AlH₃Cl adsorbed on the Al/Cu-terminated (101) surface of θ-CuAl₂ by rev-vdW-DF2 (remark: some starts fell apart, so it may be short-lived) => max. Al-H bond length (adsorbate) 1.77 Å